DFT results

With r²SCAN, we obtain for Sc at the Ta position (14-fold site) in Ta₈V (space group I4/mmm) (1 in 24) a cell length a of 9.873 Å, a unit cell dimension c of 3.272 Å, a doped-site bond distance d_avg, averaged over the 14 nearest neighbours of 3.087 Å and a ΔV/V (per-atom volumes) of 1.075 %.
Calculations on Ga₃PdSc₂ (space group P6₃/mmc) with r²SCAN yield a cell length a of 5.292 Å and a unit cell dimension c of 8.396 Å.
Calculations on Pt at the Pd position (4-fold site) in BaP₂Pd₂ (space group Cmme) (1 in 12) with GGA-PBEsol yield a cell length a of 6.148 Å, a b-axis length of 6.171 Å, a unit cell dimension c of 9.838 Å, a doped-site bond distance d_avg, averaged over the 4 nearest neighbours of 2.461 Å and a ΔV/V (per-atom volumes) of 0.156 %.
Calculations on Cu at the Mn position in MnRb₂Se₂ (space group Ibam) (1 in 6) with r²SCAN (remark: not the ground state) yield a cell length a of 7.300 Å, a b-axis length of 13.81 Å, a unit cell dimension c of 6.549 Å, a doped-site bond distance d_avg, averaged over the 4 nearest neighbours of 2.504 Å and a ΔV/V (per-atom volumes) of -1.623 %.
With GGA-PBEsol, we obtain for Al₃Co₅ (space group Cmmm) a cell length a of 5.676 Å, a b-axis length of 7.901 Å, a unit cell dimension c of 3.947 Å, a density ρ of 7.047 g/cm³, an average nearest-neighbour interatomic distance of 2.415 Å and a mean Co–neighbor distance (8 nearest neighbors) of 2.431 Å.
Calculations on AlGa₅P₅Sb (space group Pmm2) with r²SCAN yield a cell length a of 3.938 Å, a b-axis length of 3.939 Å and a unit cell dimension c of 16.72 Å.
With r²SCAN, we obtain for Pb at the In position (site 1 of 3) in Ga₃In₃P₂Sb₄ (space group Cm) (1 in 9) a cell length a of 14.47 Å, a b-axis length of 4.358 Å, a unit cell dimension c of 12.30 Å, a doped-site bond distance d_avg, averaged over the 4 nearest neighbours of 2.850 Å and a ΔV/V (per-atom volumes) of 1.070 %.
Calculations on Ag₄Al₈CaSi (space group P4mm) with r²SCAN yield a cell length a of 4.253 Å and a unit cell dimension c of 14.56 Å.